formula  system  method  Eckart tunnelling correction κ for the highest-energy TS at 100 °C  Eckart tunnelling correction κ for the highest-energy TS at 200 °C  Eckart tunnelling correction κ for the highest-energy TS at 300 °C  Eckart tunnelling correction κ for the highest-energy TS at 400 °C
protolytic elimination of CH$_4$ from B(CH$_3$)$_3$ + HCl to form BCl(CH$_3$)$_2$ in the gas phase  -  ωB97M-V//ωB97X-D3(BJ)  2  1.5  1.3  1.2
the gas-phase reaction Ru(C2H5)Cp(CO)2 + SiF(OSiH3)3 → RuCpF(CO)2 + Si(OSiH3)3(CH2CH3)  second reactant: a molecular model of a fluoride; surface modeled: silica  ωB97M-V//ωB97X-D3(BJ)  1  1  1  1
the gas-phase silylation Ir(Me-amd)(CO)2 + SiH4 → Ir(SiH3)(CO)2 + HMe-amd  HMe-amd: N,N'-dimethylacetamidine, Me-amd: N,N'-dimethylacetamidinate  ωB97M-V//ωB97X-D3(BJ)  1  1  1  1
gas-phase reaction Ru(C2H5)Cp(CO) + SiH3NHSiH3 → RuH(N(SiH3)2)(C2H5)Cp(CO)  second reactant: a molecular model of an imide bridge; surface modeled: silicon nitride  ωB97M-V//ωB97X-D3(BJ)  1.8  1.5  1.3  1.2
gas-phase reaction WF6 + Si(NH2)4 → W(NH2)F5 + SiF(NH2)3  second reactant: a molecular model of an amino group; surface modeled: silicon nitride  ωB97M-V//ωB97X-D3(BJ)  1  1  1  1
the gas-phase protolysis RhCl(PF3)2 + N2H4 → Rh(NH2NH)(PF3)2 + HCl  -  ωB97M-V//ωB97X-D3(BJ)  1  1  1  1
gas-phase ligand-exchange reaction IrH(CO)$_4$ + SiH$_2$Cl$_2$ → IrCl(CO)$_4$ + SiH$_3$Cl  -  ωB97M-V//ωB97X-D3(BJ)  1  1  1  1
the gas-phase silylation Rh(EtCp)(CO)2 + SiH4 → Rh(SiH3)(CO)2 + EtCpH  EtCpH: 1-ethylcyclopentadiene  ωB97M-V//ωB97X-D3(BJ)  1.8  1.4  1.3  1.2